{"formula": "Zn2Cu", "sg": "P4/nmm", "xc": "hybrid DFT (HSE06)", "remark": "without LO-TO splitting", "highest zone-center phonon frequency [cm-1]": 203}
{"formula": "Ti3Mo3Ge2Si", "sg": "P-62m, #189", "case": "+1% uniaxial strain along [0001]", "xc": "DFT (PBEsol)", "volume [Å³/atom]": 15.2}
{"formula": "Pb2TiNbO6", "sg": "P4/mmm, #123", "case": "+1% biaxial strain in the (001) plane", "xc": "DFT (PBEsol)", "volume [Å³/atom]": 12.8}
{"formula": "AlGaTe3", "sg": "Cc, #9", "case": "+2% biaxial strain in the (100) plane", "xc": "DFT (r2SCAN)", "lowest optical phonon at the zone centre (negative if imaginary) [cm⁻¹]": 36.16}